* Si(110):H with a single H on every topmost Si atom, O atom (bonded to Ru, and to Si of the surface; one of 2 alike) of intact adsorbed RuO4, areal coverage of 0.80 per square nanometer: HSE06 ΔSCF on r²SCAN+rVV10 geometries (remark: not checked against measurements; at best metastable, as a reacted form is lower; a bond of the surface opens; less sure, as electrons probably drifted into a level that the hole pulls down) core-level O 1s binding-energy shift (relative to O bonded to Ru in gaseous RuO4) -3.55 eV
* amorphous HfO₂ film on amorphous SiO₂, O atom (bonded to 1 H at 0.97 Å and 3 Hf at 2.21 to 2.83 Å; bonded to the added H; 1.8 Å into the amorphous HfO2 from the interface) at an O vacancy with added H (charge +3; 0.9 Å into the amorphous HfO2 from the interface) in a stack: r²SCAN ΔSCF on HSE06 geometries (remark: atoms' shifts narrowly missed their lab check; one small model of the interface; includes a wider rearrangement of the stack; atoms move off their sites; the passivant doesn't stay bonded at the defect) core-level O 1s binding-energy shift (relative to the mean line inside the amorphous HfO2 without the defect) 2.43 eV
* amorphous HfO2 on amorphous InGa3Zn2O8, O atom (bonded to 3 Hf at 2.05 to 2.30 Å; 2.6 Å from the defect's centre; 1.7 Å into the amorphous HfO2 from the interface) at an O vacancy (charge +2; 1.1 Å into the amorphous HfO2 from the interface) in a stack: PBEsol ΔSCF on HSE06 geometries (remark: atoms' shifts narrowly missed their lab check; one small model of the interface; includes a wider rearrangement of the stack) core-level O 1s binding-energy shift (relative to the same atom without the defect) 0.58 eV, initial-state part of the O 1s shift (relative to the same atom without the defect) 0.61 eV, final-state (screening) part of the O 1s shift (relative to the same atom without the defect) -0.03 eV
* a-GaZnO (Ga:Zn = 1:5), O atom (neighbours Zn at 1.91 Å (which has 4 O), Zn at 1.99 Å (4 O), Zn at 2.02 Å (5 O), Zn at 2.03 Å (4 O); 3.3 Å from the defect) at an O vacancy (charge 0; the missing O was bonded to 2 Ga and 1 Zn; nearest metals Ga at 1.3 Å, Ga at 1.5 Å, Zn at 2.6 Å, Zn at 3.1 Å and Zn at 3.1 Å): HSE06 ΔSCF on r²SCAN geometries (remark: not checked against measurements; a learned potential made the glass) core-level O 1s binding-energy shift (relative to its element's mean in the defect-free film) -0.26 eV
* Al₂O₃/4H-SiC(0001) interface, O atom (bonded to 3 Al at 1.80 to 1.87 Å; 2.6 Å from the defect's centre; 2.8 Å into the amorphous Al2O3 from the interface at the Si face (0001) of 4H-SiC) at interstitial H (charge -1; 2.8 Å into the amorphous Al2O3 from the interface at the Si face (0001) of 4H-SiC) in a stack: HSE06 ΔSCF (remark: atoms' shifts narrowly missed their lab check; one small model of the interface; includes a wider rearrangement of the stack; atoms move off their sites) core-level O 1s binding-energy shift (relative to the mean line inside the amorphous Al2O3 without the defect) -1.57 eV
* 4H-SiC with SiO₂ films on its polar faces, O atom (bonded to 2 Si at 1.64 to 1.66 Å with an angle of 163°; 3.5 Å from the defect's centre; 1.0 Å into the amorphous SiO2 from the interface at the Si face (0001) of 4H-SiC) at an O vacancy with added F (charge +1; 0.9 Å into the amorphous SiO2 from the interface at the Si face (0001) of 4H-SiC) in a stack: HSE06 ΔSCF (remark: atoms' shifts narrowly missed their lab check; one small model of the interface) core-level O 1s binding-energy shift (relative to the same atom without the defect) 0.47 eV
* (0001)-oriented α-Al₂O₃ with its surface hydroxylated to 15.3 bridging OH per nm², O atom (in a molecule with no bond to the surface; bonded to C; one of 6 alike) of intact adsorbed dicobalt hexacarbonyl tert-butylacetylene, areal coverage of 0.73 per square nanometer: r²SCAN ΔSCF on r²SCAN+rVV10 geometries (remark: not checked against measurements; less sure, as electrons probably drifted into a level that the hole pulls down) core-level O 1s binding-energy shift (relative to O bonded to C in gaseous CCTBA) -0.92 eV, final-state (screening) part of the O 1s shift (relative to O bonded to C in gaseous CCTBA) -0.73 eV
* HfO₂ film on the Si(001) substrate, O atom (bonded to 3 Hf at 2.03 to 2.27 Å; 4.6 Å from the defect's centre; 3.3 Å into the amorphous HfO2 from the interface) at an O vacancy with added H (charge +1; 1.7 Å into the amorphous HfO2 from the interface) in a stack: r²SCAN ΔSCF on HSE06 geometries (remark: atoms' shifts narrowly missed their lab check; one small model of the interface; atoms move off their sites; the passivant doesn't stay bonded at the defect) core-level O 1s binding-energy shift (relative to the mean line inside the amorphous HfO2 without the defect) -0.37 eV
* amorphous Al2O3 between TaN(001) electrodes with 4.8 more O per nm², O atom (bonded to 1 Si at 1.69 Å, 1 Al at 1.84 Å and 1 Ta at 2.23 Å; bonded to the added Si; 2.1 Å into the amorphous Al2O3 from the electrode's outer plane) at Si on Al's site (2.9 Å into the amorphous Al2O3 from the electrode's outer plane) in a stack: r²SCAN ΔSCF (remark: atoms' shifts narrowly missed their lab check; one small model of the interface; the stack has a lower, rebuilt form) core-level O 1s binding-energy shift (relative to the same atom without the defect) 0.89 eV
* amorphous Al₂O₃ film on a β-Ga₂O₃(2̄01) substrate, O atom (bonded to 2 Al at 1.76 to 1.86 Å and 1 Ga at 2.12 Å; 2.5 Å from the defect's centre; 1.2 Å into the amorphous Al2O3 from the interface) at interstitial H (charge -1; 1.1 Å into the amorphous Al2O3 from the interface) in a stack: PBEsol ΔSCF on HSE06 geometries (remark: atoms' shifts narrowly missed their lab check; one small model of the interface; the glass has partly ordered) core-level O 1s binding-energy shift (relative to the same atom without the defect) -0.89 eV, initial-state part of the O 1s shift (relative to the same atom without the defect) -1.04 eV, final-state (screening) part of the O 1s shift (relative to the same atom without the defect) 0.15 eV
* a-InZnO (In:Zn = 2:1), O atom (neighbours Zn at 1.98 Å (which has 4 O), In at 2.10 Å (6 O), Zn at 2.11 Å (5 O), In at 2.15 Å (7 O)), no defects, quench #4: HSE06 ΔSCF on r²SCAN geometries (remark: not checked against measurements; a learned potential made the glass) core-level O 1s binding-energy shift (relative to its element's mean in the defect-free film) -0.25 eV
* amorphous HfO₂ film on amorphous InGaZnO₄, O atom (bonded to 4 Hf at 2.20 to 2.46 Å; 1.3 Å from the defect's centre; 3.0 Å into the amorphous HfO2 from the interface) at an O vacancy (charge +2; 3.7 Å into the amorphous HfO2 from the interface) in a stack: PBEsol ΔSCF on HSE06 geometries (remark: atoms' shifts narrowly missed their lab check; one small model of the interface; includes a wider rearrangement of the stack) core-level O 1s binding-energy shift (relative to the same atom without the defect) 0.53 eV, initial-state part of the O 1s shift (relative to the same atom without the defect) 0.60 eV, final-state (screening) part of the O 1s shift (relative to the same atom without the defect) -0.07 eV
* Hf0.5Zr0.5O2/SiO2 on Si(001), O atom (bonded to 1 Si at 1.65 Å, 1 Hf at 2.12 Å and 1 Zr at 2.43 Å; 4.7 Å from the defect's centre; 0.8 Å into the amorphous SiO2 from the SiO2/Hf0.5Zr0.5O2 interface nearest the channel's lower face) at interstitial H (charge +1; 1.2 Å into the amorphous SiO2 from the SiO2/Hf0.5Zr0.5O2 interface nearest the channel's lower face) in a stack: HSE06 ΔSCF (remark: atoms' shifts narrowly missed their lab check; one small model of the interface) core-level O 1s binding-energy shift (relative to the same atom without the defect) 0.24 eV
* non-crystalline In–Ga–Zn oxide with [In]:[Ga]:[Zn] = 1:2:1, O atom (neighbours Ga at 1.93 Å (which has 4 O), Ga at 1.93 Å (4 O), Zn at 1.99 Å (4 O), Zn at 2.20 Å (4 O); 2.36 Å from the defect) at an O vacancy (charge +2; the missing O was bonded to 1 In, 2 Ga and 1 Zn; nearest metals In at 2.2 Å, Ga at 2.3 Å, Ga at 2.3 Å, Zn at 2.4 Å and Ga at 3.2 Å): LAK ΔSCF on r²SCAN geometries (remark: not checked against measurements; a learned potential made the glass; includes a lasting rearrangement of the glass; without the cell's charged background, about 0.2 eV higher per unit of positive charge) core-level O 1s binding-energy shift (relative to its element's mean in the defect-free film) 1.46 eV
* monoclinic HfO₂(010) film with Mo(110) top and bottom electrodes and 5.6 × 10¹⁴ cm⁻² of extra oxygen, O atom (bonded to 4 Hf at 2.15 to 2.33 Å; 2.4 Å from the defect's centre; 4.1 Å into the monoclinic HfO2(010) from the electrode's outer plane) at H on O's site (1.8 Å into the monoclinic HfO2(010) from the electrode's outer plane) in a stack: LAK ΔSCF on r²SCAN geometries (remark: atoms' shifts narrowly missed their lab check; one small model of the interface; the shift's zero is unsure by a few tenths of an eV) core-level O 1s binding-energy shift (relative to the mean line 3 to 5.5 Å from the metal in the monoclinic HfO2(010) without the defect) 0.28 eV
* hydroxylated (0001) slab of hexagonal La₂O₃ (OH coverage: 10.0 nm⁻²), surface O atom (bonded to 5 La; 3.3 Å below the adsorbate-free surface's top heavy atom) beside the adsorbed product of the step O-H* + AlCl3 → O-AlCl2* + HCl, areal coverage of 0.83 per square nanometer: r²SCAN ΔSCF on r²SCAN+rVV10 geometries (remark: its lab check passed, but had no case like this; one of several forms of this termination; the surface is metastable, as it has a lower form; the substrate's O line converged slowly; the product may have lower forms; a little less sure, as it converged slowly) core-level O 1s binding-energy shift (relative to the substrate's own line) -0.47 eV, final-state (screening) part of the O 1s shift (relative to the substrate's own line) -0.15 eV
* a-InGaO (In:Ga = 1:5), O atom (neighbours Ga at 1.87 Å (which has 4 O), Ga at 1.90 Å (4 O), Ga at 2.03 Å (3 O); 2.57 Å from the defect) at an O vacancy holding one H (charge -1; as H on metal; the missing O was bonded to 1 In and 2 Ga; nearest metals In at 1.9 Å, Ga at 2.0 Å, Ga at 2.8 Å, Ga at 3.5 Å and Ga at 3.6 Å): HSE06 ΔSCF on r²SCAN geometries (remark: not checked against measurements; a learned potential made the glass; it may ionize in a larger cell; metals trap two of the electrons, and in HSE06 such forms are almost never as stable as charge +1; without the cell's charged background, about 0.2 eV higher per unit of positive charge) core-level O 1s binding-energy shift (relative to its element's mean in the defect-free film) -0.50 eV
* non-crystalline In–Ga–Zn oxide with [In]:[Ga]:[Zn] = 4:1:1, O atom (of a hydroxyl; neighbours In at 2.09 Å (which has 6 O), In at 2.19 Å (5 O); H at 0.976 Å; 0.98 Å from the defect) at interstitial H (charge +1; as a hydroxyl; nearest metals Zn at 2.5 Å, In at 2.6 Å, In at 2.6 Å, In at 3.3 Å and Zn at 3.4 Å): r²SCAN ΔSCF (remark: a learned potential made the glass; without the cell's charged background, about 0.2 eV higher per unit of positive charge) core-level O 1s binding-energy shift (relative to its element's mean in the defect-free film) 0.81 eV
* bare (110) face of GaAs, O atom (bonded to C and Si; one of 2 alike) of intact adsorbed Si(OEt)4, areal coverage of 0.74 per square nanometer: r²SCAN ΔSCF on r²SCAN+rVV10 geometries (remark: not checked against measurements) core-level O 1s binding-energy shift (relative to O bonded to C and Si in gaseous Si(OEt)4) 0.30 eV, initial-state part of the O 1s shift (relative to O bonded to C and Si in gaseous Si(OEt)4) 1.64 eV, final-state (screening) part of the O 1s shift (relative to O bonded to C and Si in gaseous Si(OEt)4) -1.34 eV
* trimethylsilylated α-cristobalite SiO₂(101) (2.4 OSiMe3/nm², 2.4 OH/nm²), O atom (in a molecule with no bond to the surface; bonded to C; accepting an H bond from O) of intact adsorbed butanal, areal coverage of 0.61 per square nanometer: PBEsol ΔSCF on r²SCAN+rVV10 geometries (remark: not checked against measurements; one of several forms of this termination; at best metastable, as a reacted form is lower; less sure, as electrons probably drifted into a level that the hole pulls down) core-level O 1s binding-energy shift (relative to O bonded to C in gaseous butanal) -0.77 eV
* SiO₂/GaN stack with interfaces on the polar GaN faces, O atom (bonded to 2 Si at 1.60 to 1.64 Å with an angle of 157°; 2.2 Å from the defect's centre; 3.1 Å into the amorphous SiO2 from the interface at the Ga face (0001) of GaN) at an O vacancy (charge 0; 2.5 Å into the amorphous SiO2 from the interface at the Ga face (0001) of GaN) in a stack: HSE06 ΔSCF (remark: atoms' shifts narrowly missed their lab check; one small model of the interface) core-level O 1s binding-energy shift (relative to the same atom without the defect) -0.16 eV
* o-phase Hf₀.₅Zr₀.₅O₂ MIM stack (TiN(111) electrodes, O excess of 5.6 atoms nm⁻²), O atom (bonded to 3 Ti at 1.99 to 2.36 Å and 1 Hf at 2.10 Å; 2.2 Å from the defect's centre; 1.2 Å outside the electrode's outer plane that the polarization points towards) at interstitial F (2.4 Å into the orthorhombic Hf0.5Zr0.5O2 from the electrode's outer plane that the polarization points towards) in a stack: r²SCAN ΔSCF (remark: atoms' shifts narrowly missed their lab check; one small model of the interface; the oxide has a head-to-head domain wall; the shift's zero is unsure by a few tenths of an eV) core-level O 1s binding-energy shift (relative to the mean line 3 to 5.5 Å from the metal in the orthorhombic Hf0.5Zr0.5O2 without the defect) -0.57 eV
* amorphous SiO₂ film on amorphous InGaZnO₄, O atom (bonded to 1 H at 1.02 Å, 1 Si at 1.67 Å and 1 In at 2.20 Å; bonded to the added H; 1.7 Å into the amorphous SiO2 from the interface) at an O vacancy with added H (charge +1; 1.3 Å into the amorphous SiO2 from the interface) in a stack: PBEsol ΔSCF on HSE06 geometries (remark: atoms' shifts narrowly missed their lab check; one small model of the interface; includes a wider rearrangement of the stack; atoms move off their sites; the passivant doesn't stay bonded at the defect; a lower structure may be missing; includes this model's interface dipole) core-level O 1s binding-energy shift (relative to the mean line inside the amorphous InGaZnO4 without the defect) 2.26 eV, initial-state part of the O 1s shift (relative to the mean line inside the amorphous InGaZnO4 without the defect) 0.90 eV, final-state (screening) part of the O 1s shift (relative to the mean line inside the amorphous InGaZnO4 without the defect) 1.36 eV
* C-type yttrium sesquioxide, fluorine–germanium defect pair (FO–GeY), charge +2, on the Y site with 6 O at 2.25 to 2.33 Å, atom: O with 1 Ge at 1.80 Å and 3 Y at 2.41 to 2.46 Å, 1.8 Å from the defect: r²SCAN ΔSCF (remark: such values missed their lab check) core-level O 1s binding-energy shift (relative to the perfect crystal) 1.68 eV, initial-state part of the O 1s shift (relative to the perfect crystal) 1.57 eV, final-state (screening) part of the O 1s shift (relative to the perfect crystal) 0.11 eV
* hexagonal germanium(IV) oxide, vacancy–hydrogen defect pair (V_O–Hᵢ), charge -1, atom: O with 2 Ge at 1.73 to 1.83 Å, 2.8 Å from the defect: PBEsol ΔSCF on r²SCAN geometries (remark: such values missed their lab check) core-level O 1s binding-energy shift (relative to the perfect crystal) -1.31 eV
* non-crystalline In–Ga–Zn oxide with [In]:[Ga]:[Zn] = 2:3:1, O atom (neighbours Ga at 1.81 Å (which has 4 O), Ga at 1.97 Å (6 O), In at 2.16 Å (6 O)), no defects, quench #4: r²SCAN ΔSCF (remark: not checked against measurements; a learned potential made the glass) core-level O 1s binding-energy shift (relative to its element's mean in the defect-free film) -0.48 eV
* SiO₂ film on the Si(001) substrate, O atom (bonded to 2 Si at 1.59 to 1.63 Å with an angle of 143°; 3.9 Å from the defect's centre; 0.2 Å into the Si from the interface) at C on Si's site with added H (charge -1; 3.8 Å into the Si from the interface) in a stack: HSE06 ΔSCF (remark: atoms' shifts narrowly missed their lab check; one small model of the interface) core-level O 1s binding-energy shift (relative to the same atom without the defect) -0.66 eV
* a-InGaO (In:Ga = 3:1), O atom (neighbours Ga at 1.84 Å (which has 4 O), In at 2.16 Å (6 O), In at 2.18 Å (6 O), In at 2.52 Å (6 O)), no defects, quench #5: LAK ΔSCF on r²SCAN geometries (remark: not checked against measurements; a learned potential made the glass) core-level O 1s binding-energy shift (relative to its element's mean in the defect-free film) 0.54 eV
* amorphous In-Ga oxide (In:Ga = 1:2), O atom (neighbours Ga at 1.82 Å (which has 4 O), In at 2.06 Å (5 O), In at 2.12 Å (6 O)), defect-free, quenched sample 6: r²SCAN ΔSCF (remark: not checked against measurements; a learned potential made the glass) core-level O 1s binding-energy shift (relative to its element's mean in the defect-free film) -0.20 eV
* nitrided SiO2 on Si0.75Ge0.25(110) strained to Si, O atom (bonded to 2 Si at 1.61 to 1.66 Å with an angle of 145°; 3.4 Å from the defect's centre; 0.5 Å into the amorphous SiO2 from the interface) at a Si dangling bond (backed by two Si and one Ge) (charge 0; spin moment 1 μB; 1.0 Å into the Si0.75Ge0.25 from the interface) in a stack: HSE06 ΔSCF (remark: atoms' shifts narrowly missed their lab check; one small model of the interface; the mean of any spin-split line) core-level O 1s binding-energy shift (relative to the mean line inside the amorphous SiO2 without the defect) -0.67 eV
* non-crystalline In–Ga–Zn oxide with [In]:[Ga]:[Zn] = 1:3:6, O atom (neighbours Ga at 1.82 Å (which has 4 O), Ga at 1.85 Å (4 O), Zn at 2.16 Å (3 O); 2.55 Å from the defect) at an O vacancy holding one H (charge -1; as H on metal; the missing O was bonded to 4 Zn; nearest metals Zn at 1.6 Å, Zn at 1.8 Å, Zn at 1.8 Å, Zn at 2.3 Å and Zn at 3.1 Å): LAK ΔSCF on r²SCAN geometries (remark: not checked against measurements; a learned potential made the glass; metals trap two of the electrons, and in HSE06 such forms are almost never as stable as charge +1; without the cell's charged background, about 0.2 eV higher per unit of positive charge) core-level O 1s binding-energy shift (relative to its element's mean in the defect-free film) 0.07 eV
* non-crystalline In–Ga–Zn oxide with [In]:[Ga]:[Zn] = 3:2:1, O atom (of a hydroxyl; neighbours Ga at 2.02 Å (which has 5 O), In at 2.16 Å (5 O), In at 2.27 Å (6 O); H at 0.996 Å; 1.0 Å from the defect) at an O vacancy holding two H (charge +2; as one H on metal and a hydroxyl; the missing O was bonded to 2 In, 1 Ga and 1 Zn; nearest metals Zn at 1.8 Å, Ga at 1.9 Å, In at 2.8 Å, In at 2.8 Å and In at 3.2 Å): LAK ΔSCF on r²SCAN geometries (remark: a learned potential made the glass; without the cell's charged background, about 0.2 eV higher per unit of positive charge) core-level O 1s binding-energy shift (relative to its element's mean in the defect-free film) 1.93 eV